Calculated properties

Within LAK with a full core hole on r2SCAN geometries, an O atom (neighbours Zn at 1.91 Å (which has 4 O), Zn at 1.94 Å (4 O), In at 2.13 Å (6 O)) in amorphous indium-zinc oxide (2:1 In:Zn) (quenched sample #3, defects: none, rearranged to lower energy, broadening: 1 eV, energy calibration: measured ZnO peak) (remark: such values missed their lab check; a learned potential made the glass) is found to have an onset of the O K-edge absorption (where the cross-section reaches 0.25 Mb) of 531.83 eV, a centroid of the O K-edge absorption (over 528 to 548 eV) of 538.26 eV, a peak energy of the O K-edge absorption (1st of 2 peaks) of 536.5 eV and a peak energy of the O K-edge absorption (2nd of 2 peaks) of 539.2 eV.
Within HSE06 ΔSCF, a C atom (bonded to 1 N at 1.53 Å and 3 Si at 1.95 to 1.98 Å; bonded to the added N; 1.4 Å into the 4H-SiC from the interface at the Si face (0001) of 4H-SiC) at a Si dangling bond (backed by three C) with N in place of the Si (charge +1; spin moment 1 μB; 1.2 Å into the 4H-SiC from the interface at the Si face (0001) of 4H-SiC) in a stack of SiO2 on the polar faces of 4H-SiC (remark: atoms' shifts narrowly missed their lab check; one small model of the interface; the mean of any spin-split line) is found to have a core-level C 1s binding-energy shift (relative to the mean line inside the 4H-SiC without the defect) of 2.21 eV.
Within CCSD(T)//ωB97X-D3(BJ), ZrCl4⁻ formation through loss of neutral PH3 in DEA to gaseous ZrCl4(PH3) (remark: not checked against measurements) is found to have a thermochemical threshold energy at 0 K of -1.17 eV.
An argon interstitial (Ar_{i}) in wurtzite beryllium oxide was studied in DFT-HSE06 (remark: the carriers may be the host's own; a lower state may be missing; the host's gap may be too narrow; the guest may have taken a host atom's site; this method missed its lab check), where its transition level above valence band (+2/0) equals 3.31 eV and its transition level below conduction band (+2/0) equals 6.26 eV.
Within rev-vdW-DF2, the elementary step SiH3N(C(CH3)(NCH3))(CH3)* → SiH2N(C(CH3)(NCH3))(CH3)* + H* on CoSi2(110) with mixed Co/Si termination (remark: it probably has a faster way to split) is found to have a Si-H distance in the transition state (breaking bond) of 1.54 Å, a magnitude of the transition state's imaginary frequency (rigid slab) of 260 cm-1, a net Bader charge on the adsorbate in the transition state of -0.26 e and a zero-point correction to the forward barrier of -0.05 eV.
the dissociation of adsorbed CH3CH(CH3)OH into adsorbed CH3C(CH3)OH and H on Rh(111) with 1.9 preadsorbed Cp ligands per nm² (periodic surface cell of 1.57 square nanometres) was studied in r2SCAN+rVV10//rev-vdW-DF2 (remark: the same calculation in rev-vdW-DF2 missed its lab check on clean surfaces' barriers; the slab's lower magnetic state isn't used; the clean surface's cell may differ in width), where its energy of the transition state less that on the clean surface, both relative to the gas equals 0.21 eV.
Within r2SCAN on HSE06 geometries, Ge on Y's site next to interstitial H in cubic Y2O3 (Ia-3) (charge +1, spin 1/2, on the Y site with 6 O at a mean 2.28 Å, about C1 symmetry, nucleus: O with 1 Ge at 1.81 Å and 3 Y at 2.33 to 2.53 Å, 1.81 Å from the atom with the most spin) (remark: this charge is never the stable one) is found to have a quadrupole coupling eQVzz/h of ¹⁷O of -5.64 MHz and a net spin on the atom (in its Voronoi cell) of 0.064 electrons.
Within r2SCAN+rVV10//rev-vdW-DF2, the surface reaction Si3H8* → SiH3SiHSiH3* + H* on nickel-terminated δ-Ni2Si(100) (axes b < a < c) precovered with 5.7 chlorine atoms/nm² (periodic surface cell of 1.05 square nanometres) (remark: not checked against measurements; an adsorbed state may be short-lived; it may split as it lands) is found to have a reaction energy (each species adsorbed separately) of -0.57 eV.
La on Al's site next to Zr on Al's site in α-Al2O3 (R-3c) (charge -1, spin 1, about C1 symmetry, nucleus: O with 2 Al at 1.73 to 1.82 Å, 1 Zr at 2.09 Å and 1 La at 2.40 Å, 2.09 Å from the atom with the most spin) was studied in DFT-HSE06, where its principal ¹⁷O hyperfine value (smallest in size) equals 0.56 MHz, its principal ¹⁷O hyperfine value (middle in size) equals 3.29 MHz, its principal ¹⁷O hyperfine value (largest in size) equals 6.26 MHz and its core-polarization part of the isotropic ¹⁷O hyperfine coupling equals 0.76 MHz.
Within r2SCAN molecular dynamics, the recoil ejection of HfCl from the surface of reconstruction of clean monoclinic HfO2(001) in which 2 Cl were then put in place of O at 0.9 per nm² (whole HfCl group kicked along the outward surface normal, 4 Hf–O bonds to the surface, group's Hf atom 1.77 Å below the topmost atom, 1.06 nm² cell, 0 K) (remark: not checked against measurements; may be off, as the trajectory didn't conserve energy well; it passes close to another atom; a weaker kick sends it skimming sideways, and might free it in the end; the threshold for a recoil of one of its atoms alone could be quite different) is found to have a threshold recoil energy (at which the Hf leaves as HfClO2) of 20.1 eV.
Mn on Ni sites at the coincidence-matched interface of N-terminated wurtzite AlN(000-1) with NiAl(110) (solute coverage 1 atom per 0.93 nm², 8:11 coincidence cell, 12.4° rotation, AlN strained 3.7% and -2.7%) was studied in RPBE (remark: the same calculation in r2SCAN missed its lab check; an idealized interface, with no sites tried inside the AlN; the conductor would break within itself first), where its Rice-Wang change in the work of separation per solute atom (negative if embrittling) (solute on the NiAl fracture surface) equals -0.26 eV.
Within r2SCAN+rVV10, single Nb atom on freestanding 1T-ZrS2 monolayer with two S vacancies at nearest sites on opposite faces (remark: this method missed its lab check; includes a lasting relaxation of the sheet; the empty opening is metastable) is found to have a binding energy (at its deepest site, against the free atom, positive if bound) of 5.34 eV, an energy relative to the free atom (at the transition state for passing through) of -3.69 eV, an energy relative to bulk Nb (at its deepest site) of 1.43 eV, an energy relative to bulk Nb (at the transition state for passing through) of 3.07 eV, an energy relative to an adatom on the pristine sheet (at its deepest site) of -0.34 eV and an energy relative to an adatom on the pristine sheet (at the transition state for passing through) of 1.31 eV.